Simulation summary

Calculations on europium oxybromide (EuOBr) (space group #129) with r²SCAN+rVV10 (remark: the magnetic order is undecided) yield a magnetic moment of 2.00 μB/atom.
Calculations on Li3Ba2TaN4 (space group #15) with r²SCAN+rVV10 yield a magnetic moment of 0.00 μB/atom.
Calculations on Sr16Ge15NbO48 (space group #225) with r²SCANh yield a magnetic moment of 0.00 μB/atom.
With r²SCAN, we obtain for Fe12Rh (space group #148) a magnetic moment of 2.57 μB/atom.
Calculations on Sr4CoNbO8 (space group Cmmm) with r²SCAN+rVV10 yield a magnetic moment of 0.00 μB/atom.
Calculations on RuSi4P4 (space group #1) with r²SCAN+rVV10 yield a magnetic moment of 0.00 μB/atom.
With r²SCAN, we obtain for CsRh2P2 (space group I4/mmm) a magnetic moment of 0.00 μB/atom.
With HSE, we obtain for BaTi5O11 (space group P21/c) a magnetic moment of 0.00 μB/atom.
With r²SCAN, we obtain for Pd15TcSe32 (space group #2) (remark: the magnetic order is undecided) a magnetic moment of 0.03 μB/atom.
With r²SCAN, we obtain for DyZrN2 (space group #166) (remark: 4f moments left out) a magnetic moment of 0.00 μB/atom.
With r²SCAN+rVV10, we obtain for GeAs2Se4 (space group #166) a magnetic moment of 0.00 μB/atom.
Calculations on Na2Mg5(PO4)4 (space group #2) with r²SCAN yield a magnetic moment of 0.00 μB/atom.
Calculations on Cd3SeS2 (space group #43) with r²SCAN+rVV10 yield a magnetic moment of 0.00 μB/atom.
With r²SCAN+D4, we obtain for scandium oxysulfide (Sc2O2S) (space group #194) a magnetic moment of 0.00 μB/atom.
With r²SCAN+rVV10, we obtain for AgAl3As2Te2 (space group #115) a magnetic moment of 0.00 μB/atom.
With r²SCAN, we obtain for Sc7W12TcO48 (space group P1) (remark: the magnetic order is undecided) a magnetic moment of 0.03 μB/atom.